compound  space group  case  method  computed band gap [eV]
CaLaNi4Ge2  P-6m2  (11-20) surface, 8.1 Å film  HSEsol  0.00
Fe8 Hf3 In2 Zr3  Cm  -  DFT-HSE06  0.00
Al1 Ga1 O6 Si2  P31m  -  DFT-HSE06  5.62
Cu3 Ni1 Pt2  -  (001) thin film, about 11 Å thick (on the ordered crystal's own axes), with Co for the outermost Cu  DFT-HSE06  0.00